First-principles data

At the PBE+D3(BJ) level, monoclinic Se (elemental selenium) [C2/m, monoclinic] shows a ρ of 5.973 g/cm3, a nearest-neighbor distance averaged over all atoms of 2.665 angstrom, a unit-cell parameter a of 6.726 angstrom, a cell parameter along the b axis of 3.790 angstrom, a cell parameter along the c axis of 5.169 angstrom and a conventional unit cell angle β of 91.24 deg. Experiment gives Se (granular) a density of 4.8 g/cm³. According to DFT (PBEsol), cubic Al3Sn [Pm-3n, cubic] has a ρ of 4.237 g/cm3, a nearest-neighbor distance averaged over all atoms of 2.774 angstrom, a unit-cell parameter a of 5.389 angstrom and an average of the 14 shortest interatomic distances from the Al site of 3.131 angstrom. According to DFT (PBEsol), tetragonal B2AsSb [P-4m2, tetragonal] has a ρ of 5.764 g/cm3, a nearest-neighbor distance averaged over all atoms of 2.141 angstrom, a unit-cell parameter a of 3.537 angstrom, a cell parameter along the c axis of 5.027 angstrom and an average of the 4 shortest interatomic distances from the B site of 2.171 angstrom. At the DFT (PBE) level, rhombohedral Li2CaMn3O8 [R-3m, rhombohedral] shows a ρ of 3.542 g/cm3, a nearest-neighbor distance averaged over all atoms of 1.912 angstrom, a unit-cell parameter a of 5.804 angstrom, a cell parameter along the c axis of 16.72 angstrom and an average of the 6 shortest interatomic distances from the Ca site of 2.331 angstrom. At the DFT (PBEsol) level, orthorhombic TlCuO [Cmcm, orthorhombic] shows a ρ of 8.893 g/cm3, a nearest-neighbor distance averaged over all atoms of 2.154 angstrom, a unit-cell parameter a of 5.625 angstrom, a cell parameter along the c axis of 5.085 angstrom and an average of the 4 shortest interatomic distances from the Tl site of 2.840 angstrom. According to DFT (r2SCAN), Pb3GeSe4 [P4/mmm] has a ρ of 7.518 g/cm3, a nearest-neighbor distance averaged over all atoms of 2.946 angstrom, a unit-cell parameter a of 4.286 angstrom, a cell parameter along the c axis of 12.14 angstrom and an average of the 6 shortest interatomic distances from the Se site of 3.033 angstrom. At the DFT (PBEsol) level, Ba2PbTi3O9 [Cmm2] shows a ρ of 6.704 g/cm3, a nearest-neighbor distance averaged over all atoms of 2.056 angstrom, a unit-cell parameter a of 5.577 angstrom, a cell parameter along the b axis of 16.73 angstrom, a cell parameter along the c axis of 4.086 angstrom and an average of the 12 shortest interatomic distances from the Pb site of 2.837 angstrom. At the DFT (PBEsol) level, tetragonal Pb2ScTaO6 (lead scandium tantalum oxide) [P4/mmm, tetragonal] shows a ρ of 9.182 g/cm3, a nearest-neighbor distance averaged over all atoms of 2.138 angstrom, a unit-cell parameter a of 4.039 angstrom, a cell parameter along the c axis of 8.161 angstrom and an average of the 12 shortest interatomic distances from the Pb site of 2.876 angstrom.